{"formula": "YCuSnSe₂S", "sg": "Cc", "case": "(100) biaxial strain, ε = +2.4%", "xc": "SevenNet-l3i5 (machine-learned potential)", "atomic volume [Å3/atom]": 24.9}
{"formula": "CaCuO₂", "sg": "P4/mmm", "case": "uniaxially strained by -2% along [100]", "xc": "GGA-PBEsol", "atomic volume [Å3/atom]": 11.4}